Zn3In2Se6 (No. 146) (uniaxial strain ∥ [11-20]: +1.5%) was studied in r2SCAN, where its volume equals 25.9 Å³/atom.

YRu (No. 221) was studied in r2SCAN, where its lattice constant a equals 3.392 Å, its density equals 8.080 g/cm³, its mean distance to the nearest neighbour equals 2.938 Å, its shortest distance from Y to its first shell of neighbours equals 2.938 Å and its longest distance from Y to its first shell of neighbours equals 2.938 Å.

Within LDA, C6H4F4Br2N2 (No. 2) (remark: doubtful) is found to have a hole mass (harmonic mean over directions) of 1.403 m_e.

TiMoReSe6 (No. 8) ((010)-plane biaxial strain: -3.6%, cell clamped out of plane) was studied in r²SCAN+rVV10, where its mean distance to the nearest neighbour equals 2.499 Å, its shortest distance from Re to its first shell of neighbours equals 2.499 Å and its longest distance from Re to its first shell of neighbours equals 2.499 Å.